{"formula": "α-cristobalite SiO2(101) with 4.9 single silanols per nm²", "case": "reaction OH* + AcOH → OAc* + H2O (surface group's replacement), 1.63 nm² cell", "xc": "r2SCAN+rVV10", "remark": "charges from the smooth valence density", "atoms-in-molecules (Bader) charge on the reacting silicon in the activated complex [e]": 3.24, "atoms-in-molecules (Bader) charge on the reacting hydrogen in the activated complex [e]": 0.65}